DFT results

initially bare GaN(10-10), after replacing 2 N by 3 O at 4.1 places per nm² (0.99 nm² slab cell) was studied in RPBE//r2SCAN+rVV10, where its shift of the vacuum level from the unmodified surface (against the potential deep in the slab) equals 1.21 eV.